The initial uptake of bis(ethylcyclopentadienyl)ruthenium after the inhibitor aniline (100 Pa; a layer with a one-molecule gap in each cell wherever it stays) on bare Ru(0001) versus methylated amorphous SiO2 (a model of SiOCH), with 2.8 Si-CH3 and 1.4 OH per nm² (precursor at 10 Pa) was studied in transition-state theory on optB88-vdW//r²SCAN+rVV10 (no better than guessing on published processes) (remark: r2SCAN+rVV10 missed its lab check on sticking probabilities; first steps on ideal surfaces, not a film's selectivity; one patch of a glass that a learned potential made; the slab may have a lower form; this approach missed its lab check on selectivity; uptake on Ru(0001) may be too high; uptake on SiOCH is rough), where its log10 uptake rate on Ru(0001) minus log10 uptake rate on SiOCH at 250 °C equals 14.7 and its log10 uptake rate on Ru(0001) minus log10 uptake rate on SiOCH at 350 °C equals 12.4.